Calculated properties

crystal	symmetry	case	method	remark	(3+/2+) level relative to the valence band maximum [eV]	(3+/2+) level's depth below the conduction band minimum [eV]	(2+/1+) level relative to the valence band maximum [eV]	(2+/1+) level's depth below the conduction band minimum [eV]	(1+/0) level relative to the valence band maximum [eV]	(1+/0) level's depth below the conduction band minimum [eV]
HZO	P-1	cobalt interstitial, alloy with ordered site occupancies	HSE	a lower state may be missing; less sure for a partly filled d or f shell; the host's gap may be too narrow; this method missed its lab check	1.20	4.25	3.08	2.37	4.51	0.93